DFT results

additional antimony atom in the amorphous W39Si23N38 matrix, largest interstitial voids as initial sites, relaxed, arithmetic mean over sites | r2SCAN meta-GGA (remark: a learned potential made the glass) | QB(Sb) at the TS of the lowest-Ea hop: 0.33 e | VB(Sb) at the TS of the lowest-Ea hop: 21.6 Å³ | magnetic moment of Sb at the saddle point of the lowest-barrier hop: 0 Bohr magnetons | nearest-neighbor distance of Sb at the saddle point of the lowest-barrier hop: 2.40 Å